Calculated properties

r2SCAN meta-GGA predicts that Nb-site Ga (Ga_{Nb}) (site 3 of 3) in BaNb7O9 in #123 (on 1 of 14 sublattice sites) has a substitution energy of 2.39 eV. HSE06 hybrid DFT gives a Ta5Sn(010) slab in #65 (20.5 Å slab) a computed bandgap of 0.00 eV. r2SCAN meta-GGA gives a neutral Pb-on-Cd antisite (site 1 of 4) in PbCd2Te3 in P1 (36-atom cell) an average outward displacement of the defect's nearest neighbors of 0.246 Å and a largest host-atom relaxation distance of 0.265 Å. HSE06 hybrid DFT gives CaSnSeS in #119 a formation energy referenced to the P4/mmm phases of CaSnS2 and CaSnSe2 of 9.332 meV/atom. r2SCAN meta-GGA gives IrPdSi2 in P21/m a minimum interatomic distance of 2.389 Å. HSE06 hybrid DFT predicts that a Nb6PtGa(100) slab in #139 (4.8 Å slab) has a work function φ of 4.52 eV. SCAN+rVV10 gives neutral Sc on the Sn site (Sc_{Sn}) in Sc3SnCN in #164 (36-atom supercell, elemental reference states) (remark: doubtful: it includes the strain energy of another functional's geometry) an E_form of 1.34 eV. PET-OMat-S (machine-learned potential) predicts that Ti4In2C in I41/amd has a frequency of the lowest Γ-point optical mode (negative values denote imaginary frequencies) of 73.69 cm⁻¹. r2SCAN+SOC predicts that Zn-site Cu (Cu_{Zn}) in Y3Zn in #123 (on 1 of 8 sublattice sites) (remark: doubtful: it includes the strain energy of another functional's geometry) has a substitution energy of 0.42 eV. DFT (PBEsol) gives the neutral Nb vacancy (V_{Nb}) in CaNb2Ir2 in #139 (25-atom supercell, elemental reference states) an E_form of 2.60 eV. DFT (PBEsol) predicts that a SmRuGe(100) slab in #129 (4.3 Å slab) has a surface energy of 1.36 J m⁻². r2SCAN meta-GGA predicts that neutral Si on the Ge site (Si_{Ge}) (site 3 of 6) in SnGe3Si in #44 (supercell size: 30 atoms) has an average outward displacement of the defect's nearest neighbors of -0.036 Å and a largest host-atom relaxation distance of 0.037 Å. r2SCAN meta-GGA predicts that the (100) surface of ScZr2In3 in Cmmm (6.6 Å film) has a mean distance to the closest neighbouring atom of 3.104 Å, an extent of the slab's atomic coordinates along the surface normal of 4.667 Å and a minimum interatomic distance of 3.081 Å. r2SCAN meta-GGA gives a neutral Ni-on-Zn antisite (next to 5 Cu and 3 Ni) in NiCu2Zn3 in P-3m1 (36-atom cell) an electronic density of states near the Fermi level (within about 0.4 eV) of 0.370 states/eV per atom. DFT-LDA predicts that MgVO3 in #63 has a largest single-site spin moment (m_max) of 1.099 Bohr magnetons. r2SCAN+SOC gives the (10-10) surface of La2PdAl6 in P-3m1 (15.7 Å film) an electronic density of states near the Fermi level (within about 0.2 eV) of 0.537 states/eV per atom. AM05 predicts that neutral Na on the Ba site (Na_{Ba}) in NaBaHgBi in #216 (32-atom supercell, elemental reference states) (remark: doubtful: it includes the strain energy of another functional's geometry) has an E_form of 1.96 eV. HISS predicts that P-site Si (Si_{P}) in a sheet of P2WO8 (on 1 of 6 sublattice sites) (remark: doubtful) has an electron affinity of 8.64 eV. DD-RSH-CAM predicts that Ag-site Zn (Zn_{Ag}) in Cs4AgI3 in #65 (on 1 of 4 sublattice sites) (remark: doubtful) has a computed largest Eg near the Fermi energy of 1.728 eV. HSE06+D3 predicts that a nanosheet of CaSb2F12 in #2 (2-layer stack) has a computed smallest direct gap of 7.452 eV. N12 gives Cu-site Li (Li_{Cu}) in stannite CZTSe (on 1 of 10 sublattice sites) a computed energy of the lowest unoccupied state relative to the highest occupied state of 0.000 eV. r2SCAN meta-GGA predicts that Rb5H3Cl2 in #12 has an E_form of -1.03 eV atom⁻¹. HSE12s gives an YVO3(001) slab in #62 (10.4 Å slab) a total magnetic moment per atom of 0.40 μ_B/atom. DFT-LDA gives the neutral Al vacancy (V_{Al}) in MnIr3Al2 in #123 (supercell size: 24 atoms) an electronic density of states near the Fermi level (within about 0.4 eV) of 0.546 states/eV per atom, a spin polarization near the Fermi level of -2.57 %, a total magnetic moment per cell of 0.448 Bohr magnetons and a largest single-site spin moment (m_max) of 3.343 Bohr magnetons. r2SCAN meta-GGA predicts that neutral Sn on the Si site (Sn_{Si}) (site 2 of 3) in SnSi3 in #12 (32-atom supercell, Si-rich conditions) has an E_form of -0.47 eV. DFT (PBEsol) predicts that PbGeP2O8 in #15 has a computed largest Eg near the Fermi energy of 4.043 eV and a computed energy of the lowest unoccupied state relative to the highest occupied state of 4.043 eV. r2SCAN+D3(BJ) gives Sb2Te2Se3 in #12 a cell volume per atom of 32.7 Å3/atom. r2SCAN meta-GGA predicts that the (100) surface of CdSnZn2Te4 in C2/m (6.8 Å film) has an electronic density of states near the Fermi level (within about 0.2 eV) of 0.191 states/eV per atom. r2SCAN meta-GGA predicts that the (010) surface of BaScCuTe3 in P21/m (8.5 Å film) has a surface energy of 0.44 J m⁻². GW (G₀W₀@PBEsol) gives N-site B (B_{N}) in CN in #58 (on 1 of 16 sublattice sites) a computed energy of the lowest unoccupied state relative to the highest occupied state of 2.483 eV. WC predicts that NaMnCl3 in R-3 has a total magnetic moment per atom of 1.00 μ_B/atom. TM predicts that a nanosheet of Hf3S2SeTe3 in #157 (1 monolayer) (remark: doubtful: it includes the strain energy of another functional's geometry) has an E_form of -1.16 eV atom⁻¹.